the gas-phase dissociative ionization e⁻ + GaMe2Ph → GaMe2⁺ + Ph + 2 e⁻ was studied in PBE0-D3(BJ)//ωB97X-D3(BJ) (remark: not checked against measurements), where its thermochemical threshold energy at 0 K equals 9.52 eV.

Within rev-vdW-DF2, the coincidence interface of B20 CoSi(001) with two sheets of graphene (matched at 4:15 surface cells, rotated by 15°, graphene strained by 0.8% and -3%) (remark: the same calculation in r2SCAN missed its lab check; an idealized interface; the interface was relaxed in a higher electronic state; its electronic or magnetic state is unsure) is found to have a work of adhesion of 0.42 J/m².

Within HSE06, a Si dangling bond (backed by one Ge, one O and one Si) with added O near the interface of HfO2/SiO2 on Si0.75Ge0.25(001) strained to Si (0.6 Å into the Si0.75Ge0.25 from interface 1, the upper (001) face of Si0.75Ge0.25 against SiO2) (remark: one site in one model; the site was built around H, so may be tight; a lower structure may be missing; not checked against measurements) is found to have a binding energy (positive if bound) relative to a free O atom (charge 0 before and after) of 5.30 eV.

Within r²SCAN+rVV10, a shorted capacitor of polar (Pca21) Hf0.5Zr0.5O2 (001) between NbN(001) electrodes (8 cation planes thick, ordered alloy, rock-salt NbN strained to fit the film, abrupt single-domain model, polarization counted from cubic fluorite, at the interface that the polarization points toward) (remark: not checked against measurements; the electrode is strained by up to 6.6%; the film became distorted at an interface) is found to have an areal density of contacts from the film's Hf to the electrode's Nb of 13.3 per nm², a shortest length of contacts from the film's Hf to the electrode's Nb of 3.18 Å and a mean length of contacts from the film's Hf to the electrode's Nb of 3.45 Å.

Within LAK, Rh3Se8 (space group R-3) (r2SCAN structure) is found to have a product ρλ of resistivity and mean free path (constant mean free path, along a) of 27.1 ×10⁻¹⁶ Ω m², a product ρλ of resistivity and mean free path (constant mean free path, along c) of 162 ×10⁻¹⁶ Ω m² and a product ρλ of resistivity and mean free path (constant mean free path, from the conductivity's mean over directions) of 37.5 ×10⁻¹⁶ Ω m².

Lu_Hf in ferroelectric orthorhombic hafnium(IV) oxide (net spin 1 μB at charge 0 and 0 μB at charge -1) was studied in r²SCAN (remark: the same atoms are lower as another defect; the host itself traps this carrier about as well; this method missed its lab check), where its transition level above valence band (0/-1) equals 0.04 eV and its transition level below conduction band (0/-1) equals 4.90 eV.

LaNi2Si (space group R-3m) (r2SCAN structure) was studied in HSE06 + Boltzmann transport with a constant mean free path (remark: the same calculation in r2SCAN missed its lab check; so anisotropic that a polycrystal's value can lie far from the mean), where its ordinary weak-field Hall coefficient at 295 K (negative if electron-like) (field along a) equals 1.84 ×10⁻¹⁰ m³/C, its ordinary weak-field Hall coefficient at 295 K (negative if electron-like) (field along c) equals 3.35 ×10⁻¹⁰ m³/C and its ordinary weak-field Hall coefficient at 295 K (negative if electron-like) (averaged over directions) equals 2.34 ×10⁻¹⁰ m³/C.

Within r²SCAN+rVV10, Al_i in h-boron nitride is found to have a distance from the Al atom to its nearest neighbour, N (charge +3) of 2.08 Å, a distance from the Al atom to its nearest neighbour, N (charge 0) of 2.15 Å and a distance from the Al atom to its nearest neighbour, B (charge -1) of 2.03 Å.